Calculated properties

Q: What does r²SCAN give for tetragonal Rb2AsOF5 in I4mm, no. 107 ((110) plane strained biaxially by -1%)?
A: The wavenumber of the lowest-lying optical phonon at the Brillouin zone centre (negative if imaginary) is 65.76 cm-1, the average ε∞ is 2.053 and the zero-frequency electronic refractive index (directional average) is 1.433.